DFT results

Crystal  Space group  System  Functional  Remark  Result
orthorhombic Ir<sub>2</sub>RuWO<sub>8</sub>  Pmmm  -4.5% biaxial strain in the (001) plane  PBE  doubtful  E(ε) − E(0) 104.5 meV per atom
GaInO3  R3c  -  PBE  -  ρ<sub>calc</sub> 6.733 g/cm³; mean nearest-neighbor separation 1.998 Å; unit-cell parameter a 5.324 Å; lattice parameter c 14.02 Å; average distance from the In site to its 6 nearest neighbors 2.205 Å
orthorhombic SnGe<sub>2</sub>N<sub>4</sub>  Imma  -  PBE  doubtful: it includes the strain energy of another functional's geometry  formation enthalpy 0.21 eV/atom
Bi2CuSn  C2/m  at 0.5 GPa  PBEsol  -  density of states within about 0.2 eV of the Fermi energy 0.534 states/eV per atom; average v<sub>F</sub> 9.338 10⁵ m/s
trigonal MoNbSe<sub>2</sub>S<sub>2</sub>  P3m1  -1.5% uniaxial strain along [1-100], other dimensions held  PBE+D3(BJ)  -  mean nearest-neighbor separation 2.464 Å; minimum distance from Mo to its nearest neighbors 2.405 Å; maximum distance from Mo to its first-shell neighbors 2.537 Å
rhombohedral manganic chloride  R3  -  rVV10  -  mean atomic volume 22.7 Å³/atom
tetragonal Re<sub>2</sub>K<sub>3</sub>OBr<sub>10</sub>  I4/mmm  -2% uniaxial strain along [001]  PBEsol  -  maximum spin magnetic moment on a single atom 1.102 Bohr magnetons; E(ε) − E(0) 0.456 meV per atom; applied uniaxial stress (σ > 0 for tension) -0.275 GPa
monoclinic V<sub>3</sub>Bi<sub>3</sub>N<sub>8</sub>  Pm  +2.4% uniaxial strain along [100]  SevenNet-0 (machine-learned potential)  doubtful: it relaxed to a cell whose proportions differ from the given one's by over 8%  E(ε) − E(0) -3.809 meV per atom; applied uniaxial stress (σ > 0 for tension) -0.326 GPa
tetragonal ZrHfGe<sub>2</sub>O<sub>8</sub>  I-4  +0.5% uniaxial strain along [110]  PET-MAD-S 1.6 (machine-learned potential)  -  mean atomic volume 10.4 Å³/atom
TiPt3SSe7  Pm  -  LDA  -  density of states within about 0.4 eV of the Fermi energy 0.232 states/eV per atom
Cd5SeTe4  I-4  -  LDA  -  mean atomic volume 32.2 Å³/atom
hexagonal B<sub>2</sub>NP  P-6m2  -  MACE-MPA-0+D3(BJ) (machine-learned potential)  doubtful: it relaxed to a cell whose proportions differ from the given one's by over 8%  mean atomic volume 11.6 Å³/atom